K6O2S (P-31m, No. 162), pressurized to 6 GPa
functional: SG4
remark: without LO-TO splitting
highest optical phonon frequency at Γ: 350 1/cm

IrGaGe (F-43m, No. 216)
functional: SevenNet-l3i5 (machine-learned potential)
remark: without LO-TO splitting
highest optical phonon frequency at Γ: 177 1/cm

oxygen (O) (P3221, No. 154)
functional: HSE06+D3
remark: without LO-TO splitting
highest optical phonon frequency at Γ: 1055 1/cm

CdRhF6 (R-3, No. 148)
functional: PBEsol
remark: without LO-TO splitting
highest optical phonon frequency at Γ: 591 1/cm